Computed values

According to DFT-r2SCAN, Zr5AlSb3 (space group P63/mcm) has a mean force-constant self-term for Zr of 152 N/m, a mean force-constant self-term for Al of 155 N/m and a mean force-constant self-term for Sb of 145 N/m.
At the DFT-r2SCAN level, TlCd(NO2)3 (space group R3) shows a mean force-constant self-term for Tl of 21 N/m, a mean force-constant self-term for Cd of 112 N/m, a mean force-constant self-term for N of 643 N/m and a mean force-constant self-term for O of 354 N/m.
At the r2SCAN+U level, SnMn₂CaO₆ (space group R3, No. 146) shows a mean force-constant self-term for Ca of 144 N/m, a mean force-constant self-term for Mn of 283 N/m, a mean force-constant self-term for Sn of 400 N/m and a mean force-constant self-term for O of 187 N/m.
At the r2SCAN+rVV10 level, GaInCu₂Te₄ (space group I4̄, No. 82) shows a mean force-constant self-term for Cu of 69 N/m, a mean force-constant self-term for In of 119 N/m, a mean force-constant self-term for Ga of 120 N/m and a mean force-constant self-term for Te of 128 N/m.
At the DFT-r2SCAN level, alpha-Zr₅Si₄ shows a mean force-constant self-term for Zr of 187 N/m and a mean force-constant self-term for Si of 162 N/m.
According to DFT-r2SCAN, LaTeF (space group P6₃/mmc, No. 194) has a mean force-constant self-term for La of 113 N/m, a mean force-constant self-term for Te of 79 N/m and a mean force-constant self-term for F of 66 N/m.
At the r2SCAN+rVV10 level, Ba3AgUS6 (space group R-3c) shows a mean force-constant self-term for Ag of 14 N/m, a mean force-constant self-term for Ba of 71 N/m, a mean force-constant self-term for U of 287 N/m and a mean force-constant self-term for S of 88 N/m.
According to DFT-r2SCAN, CoS₂ (space group Pa3̄, No. 205) has a mean force-constant self-term for Co of 163 N/m and a mean force-constant self-term for S of 177 N/m.
According to r2SCAN+rVV10, TiCl₄ (space group P2₁/c, No. 14) has a mean force-constant self-term for Ti of 381 N/m and a mean force-constant self-term for Cl of 101 N/m.
According to DFT-r2SCAN, Cr3IrN (space group Pm-3m) has a mean force-constant self-term for Cr of 189 N/m, a mean force-constant self-term for Ir of 141 N/m and a mean force-constant self-term for N of 308 N/m.
According to r2SCAN+rVV10, α-TiNI has a mean force-constant self-term for Ti of 230 N/m, a mean force-constant self-term for N of 229 N/m and a mean force-constant self-term for I of 79 N/m.
According to DFT-r2SCAN, CrMnK₃O₈ (space group R3m, No. 160) has a mean force-constant self-term for K of 38 N/m, a mean force-constant self-term for Mn of 1137 N/m, a mean force-constant self-term for Cr of 1003 N/m and a mean force-constant self-term for O of 270 N/m.
At the DFT-r2SCAN level, NbTiBi₃O₉ (space group P2₁, No. 4) shows a mean force-constant self-term for Bi of 178 N/m, a mean force-constant self-term for Ti of 354 N/m, a mean force-constant self-term for Nb of 481 N/m and a mean force-constant self-term for O of 174 N/m.
According to r2SCAN+rVV10, PdHg₂Rb₂Br₈ (space group C2/m, No. 12) has a mean force-constant self-term for Rb of 26 N/m, a mean force-constant self-term for Hg of 109 N/m, a mean force-constant self-term for Pd of 190 N/m and a mean force-constant self-term for Br of 68 N/m.
According to DFT-r2SCAN, ScCu₃Ba₄O₉ (space group Pm3̄n, No. 223) has a mean force-constant self-term for Ba of 117 N/m, a mean force-constant self-term for Cu of 257 N/m, a mean force-constant self-term for Sc of 198 N/m and a mean force-constant self-term for O of 134 N/m.
At the r2SCAN+rVV10 level, B₂S₃ (space group P2₁/c, No. 14) shows a mean force-constant self-term for B of 323 N/m and a mean force-constant self-term for S of 246 N/m.